Calculated properties

According to r2SCAN+U+rVV10, RbTiCl3 (space group C2/m, monoclinic) has a net magnetic moment of 0.00 μB per atom.
According to r2SCAN+D4, CuBr (space group P-43n, cubic) has a net magnetic moment of 0.00 μB per atom.
At the r2SCAN+U level, Tl2CrBr4 (space group Cmce, orthorhombic) shows a formation energy of -0.96 eV per atom.
According to r2SCAN, Co2Pd2Pt (space group P41212, tetragonal) has a density of 12.84 g/cm³, an energy above competing phases of 47 meV/atom, a cohesive energy of 4.70 eV/atom and a states at Fermi level of 0.89 per eV per atom.
At the r2SCAN level, LiTaO2F2 (space group Cmmm) shows a calculated band gap of 4.45 eV.
At the r2SCAN level, EuLu2Pt2 (space group Cmmm, orthorhombic) shows a volume of 25.3 Å³ per atom.
At the r2SCAN+rVV10 level, ArCr2CF2 (space group P-3m1, trigonal) shows a net magnetic moment of 0.00 μB per atom.
According to r2SCAN+D4, BiHgOS (space group C2/m) has a net magnetic moment of 0.00 μB per atom.